DFT (r2SCAN) run on Ni8Pt6Cu [P-1, No. 2] finished: Js = 0.52 T, degree of spin polarisation at the Fermi energy = -64 %
DFT (r2SCAN) run on Fe2Rh5Sn [Pbam, No. 55] finished: Js = 0.96 T, degree of spin polarisation at the Fermi energy = 37 %
DFT (r2SCAN) run on PdTa3S6 [P6_3/mcm, No. 193] finished: Js = 0.053 T, degree of spin polarisation at the Fermi energy = 7 %
DFT (r2SCAN) run on Cu3RhF8 [C222] finished: Js = 0.15 T, degree of spin polarisation at the Fermi energy = -100 %
r2SCAN+U run on PbMgCoF6 [P-31c, No. 163] finished: Js = 0.27 T
r2SCAN+rVV10 run on SrScSb [I4/mmm, No. 139] finished: Js = 0.10 T, degree of spin polarisation at the Fermi energy = 49 %
DFT (r2SCAN) run on Zr6MnSe2 [P-62m, No. 189] finished: Js = 0.13 T, degree of spin polarisation at the Fermi energy = -12 %
DFT (r2SCAN) run on La4RuGa3 [Pmm2, No. 25] finished: Js = 0.027 T, degree of spin polarisation at the Fermi energy = 0.0 %
DFT (r2SCAN) run on UCr2Si2 [I4/mmm, No. 139] finished: Js = 0.34 T, degree of spin polarisation at the Fermi energy = 76 %
DFT (r2SCAN) run on CdMnCrS4 [Imma] finished: Js = 0.59 T, degree of spin polarisation at the Fermi energy = 100 %
DFT (r2SCAN) run on BaTi2F11 [Ima2, No. 46] finished: Js = 0.048 T
r2SCAN+rVV10 run on Cs3NaSc2Cl9 [P-3m1] finished: Js = 0.028 T, degree of spin polarisation at the Fermi energy = 100 %
DFT (r2SCAN) run on La7GeN5 [Cmcm, No. 63] finished: Js = 0.024 T, degree of spin polarisation at the Fermi energy = 12 %
DFT (r2SCAN) run on FeNi3Cu [P21/m] finished: Js = 1.03 T, degree of spin polarisation at the Fermi energy = -69 %
r2SCAN+rVV10 run on NaAg2ZnBr6 [C2/c, No. 15] finished: Js = 0.042 T, degree of spin polarisation at the Fermi energy = -77 %
DFT (r2SCAN) run on Ca3Ni8Pt [R-3m, No. 166] finished: Js = 0.21 T, degree of spin polarisation at the Fermi energy = -52 %